DFT results

According to r2SCAN+D3(BJ), 2H-SnS2 in P-3m1 (+1% biaxial strain in the (0001) plane, other dimensions held) has a ΔE vs. the undeformed cell of 2.023 meV per atom and a mean biaxial stress (tension positive) of 1.653 GPa.